Simulation summary

[DFT (LDA)] CaIn2As2 (R-3m): volume = 25.4 Å³ per atom
[DFT-PBEsol] FeCo2Rh (I-4m2), at p = 4 GPa: lowest optical phonon at the zone centre (negative if imaginary) = 161.8 cm⁻¹
[DD-r2SCANH] YGa3N4 (Pmm2), on the lattice of InGa3N4: calculated band gap = 3.19 eV
[rVV10] PtNO2F6 (Cmmm), at p = 6 GPa: magnetic moment = 0.10 μB per atom